DFT results

SrCm₂O₄ (space group Cmcm) was studied in r2SCAN shifted to the HSE06 gap, where its static refractive index n(0) equals 2.06, its ε_inf equals 4.24, its real refractive index (589 nm) equals 2.11, its long-wavelength birefringence equals 0.095, its birefringence at a wavelength of 589 nm equals 0.116 and its Abbe number (νd) equals 26.

Within r2SCAN shifted to the HSE06 gap, Mg2AlTaN4 (space group Pmn21) is found to have a static refractive index n(0) of 2.17, an ε_inf of 4.72, a real refractive index (589 nm) of 2.23, a long-wavelength birefringence of 0.066, a birefringence at a wavelength of 589 nm of 0.076 and an Abbe number (νd) of 29.

InTlLi₂F₆ (space group R3̄) was studied in r2SCAN shifted to the HSE06 gap, where its static refractive index n(0) equals 1.56, its ε_inf equals 2.42, its real refractive index (589 nm) equals 1.58, its long-wavelength birefringence equals 0.002, its birefringence at a wavelength of 589 nm equals 0.001 and its Abbe number (νd) equals 41.

Within r2SCAN+U shifted to the HSE06 gap, UCs₂Cl₂F₄ (space group C2/m) is found to have a static refractive index n(0) of 1.56, an ε_inf of 2.43, a real refractive index (589 nm) of 1.57, a long-wavelength birefringence of 0.056, a birefringence at a wavelength of 589 nm of 0.061 and an Abbe number (νd) of 56.

K3ErBi2Te6 (space group C2/m) was studied in r2SCAN+rVV10 shifted to the HSE06 gap, where its static refractive index n(0) equals 3.02, its ε_inf equals 9.12, its real refractive index (589 nm) equals 3.75, its long-wavelength birefringence equals 0.363, its birefringence at a wavelength of 589 nm equals 0.846 and its photon energy hν at the 1 per micron onset of direct absorption equals 2.46 eV.

Within r2SCAN shifted to the HSE06 gap, sodium trithiophosphate (space group Cmc2₁) is found to have a static refractive index n(0) of 1.88, an ε_inf of 3.55, a real refractive index (589 nm) of 1.93, a long-wavelength birefringence of 0.154, a birefringence at a wavelength of 589 nm of 0.177 and an Abbe number (νd) of 25.

Within r2SCAN shifted to the HSE06 gap, AgVAsO6 (space group C2/c) is found to have a static refractive index n(0) of 2.77, an ε_inf of 7.67, a real refractive index (589 nm) of 5.19, a long-wavelength birefringence of 0.440, a birefringence at a wavelength of 589 nm of 3.967 and a photon energy hν at the 1 per micron onset of direct absorption of 1.89 eV.

potassium hexachloroplatinate (space group I4/m) was studied in r2SCAN+rVV10 shifted to the HSE06 gap, where its static refractive index n(0) equals 1.93, its ε_inf equals 3.71, its real refractive index (589 nm) equals 2.00, its long-wavelength birefringence equals 0.002, its birefringence at a wavelength of 589 nm equals 0.003 and its Abbe number (νd) equals 17. Measurements on K2PtCl6 (Fm-3m) find a refractive index of 1.825 (at 589 nm, approximate).

RhCdCuF₆ (space group P4₂nm) was studied in r2SCAN shifted to the HSE06 gap, where its static refractive index n(0) equals 2.37, its ε_inf equals 5.61, its real refractive index (589 nm) equals 2.06, its long-wavelength birefringence equals 0.084, its birefringence at a wavelength of 589 nm equals 0.459 and its photon energy hν at the 1 per micron onset of direct absorption equals 1.58 eV.

AgNaRbF₆ (space group C2) was studied in r2SCAN shifted to the HSE06 gap, where its static refractive index n(0) equals 1.62, its ε_inf equals 2.61, its real refractive index (589 nm) equals 1.71, its long-wavelength birefringence equals 0.060, its birefringence at a wavelength of 589 nm equals 0.118 and its photon energy hν at the 1 per micron onset of direct absorption equals 2.25 eV.

barium titanate (space group P2₁/m) was studied in r2SCAN shifted to the HSE06 gap, where its static refractive index n(0) equals 1.80, its ε_inf equals 3.25, its real refractive index (589 nm) equals 1.84, its long-wavelength birefringence equals 0.085, its birefringence at a wavelength of 589 nm equals 0.091 and its Abbe number (νd) equals 36. Experiment gives BaTiO3 (P4mm) an electronic permittivity of 5.8 (from n squared) and a size of the birefringence of 0.097 (single crystal, at 450 nm). Experiment gives BaTiO3 (perovskite) a refractive index of 2.4 (single crystal, n0).

Within r2SCAN+U shifted to the HSE06 gap, Cr₂FeBi₃O₁₂ (space group C2/c) is found to have a static refractive index n(0) of 2.43, an ε_inf of 5.92, a real refractive index (589 nm) of 2.63, a long-wavelength birefringence of 0.120, a birefringence at a wavelength of 589 nm of 0.189 and an Abbe number (νd) of 7.4.